{"formula": "CrPt4", "sg": "P-1", "xc": "PBEsol+DMFT", "maximum dynamically screened moment of a d shell in the paramagnetic state [μB]": 2.872, "largest unscreened (instantaneous) d-shell local moment [μB]": 3.317}